Crystal; Space group; Case; Theory; Remark; Surface energy per unit area [J/m²]
CuNiSe2; P-1; (101) surface, no spin; RPBE; -; 0.19
CsLiZn3O4; Cm, no. 8; (4 0 -1) slab; r2SCAN; may be polar; 0.51
Be4Te3Se; I-42m; (110) surface; r2SCAN+rVV10; -; 0.60
LiSb3O8; C2/c, no. 15; (1 1 -1) slab; r2SCAN; -; 1.37
pyrochlore Y2Mn2O7; -; (3 3 1) slab; r2SCAN+U+rVV10; may be polar; 1.80
La2Pd3Cd; Pmc21, no. 26; (1 0 2) slab; r2SCAN; -; 0.88
Y2Co3Si; R-3m, no. 166; (11-26) slab, no spin; PBEsol; -; 1.73
Mg2Zr5O12; P-1; (10-4) surface; r2SCAN; -; 1.15
Hf3SiO8; P-43m, no. 215; (3 1 0) slab; r2SCAN; -; 1.65
ZrPd3; Pm-3m; (211) surface; r2SCAN; -; 1.92
NaPd2Ag; I4/mmm, no. 139; (1 1 0) slab; r2SCAN; -; 0.97
GeTe3; P1, no. 1; (0 1 0) slab; r2SCAN+rVV10; -; 0.32
WNi2; Immm, no. 71; (0 1 5) slab, no spin; r2SCAN; -; 3.10
YGa3; P63/mmc, no. 194; (10-12) slab; r2SCAN+rVV10; -; 1.34
V6FeAl; Pm-3, no. 200; (1 0 0) slab; r2SCAN; -; 2.61
SrZnB2O5; C2, no. 5; (2 0 1) slab; r2SCAN; -; 0.81
LiCoN; Pmma, no. 51; (0 0 1) slab; r2SCAN; -; 0.40
TiGaAl2; I4/mmm, no. 139; (0 0 1) slab; r2SCAN; -; 1.76
ScHf; P-6m2, no. 187; (10-12) slab; r2SCAN; -; 1.66
K2SnSe3; P-1, no. 2; (1 0 0) slab; r2SCAN+rVV10; -; 0.24
Nb5Ru; Cmmm; (111) surface; r2SCAN; -; 2.71
pyrochlore Y2Ti2O7; Fd-3m, no. 227; (1 1 0) slab; r2SCAN+rVV10; -; 1.53
Ba7SrPt8Te8O48; P312, no. 149; (10-10) slab; r2SCAN; may be polar; 1.33
Lu17Al6OsO36; P1, no. 1; (0 0 1) slab; r2SCAN; -; 1.45
Sr3Ge2Se7; P21/c, no. 14; (1 0 -2) slab; r2SCAN+rVV10; -; 0.53
Cs2WO4; Pnma, no. 62; (0 1 2) slab; r2SCAN+rVV10; perhaps lowered by a distortion; 0.38
Mg8Hg3PdS12; P1, no. 1; (1 -1 1) slab; r2SCAN; perhaps lowered by a distortion; 0.63
Sc3SbTe2; R-3m, no. 166; (01-18) slab; PBEsol; -; 0.78
Fe5Ni3; P4/mmm; (100) surface; r2SCAN; -; 2.56
LaCo4B; P6/mmm, no. 191; (11-23) slab; r2SCAN; -; 1.81
AlB2-type ZrB2; -; (10-12) slab; r2SCAN; -; 3.54
Ba2Sn3S8; Pc, no. 7; (0 1 2) slab; r2SCAN; perhaps lowered by a distortion; 0.35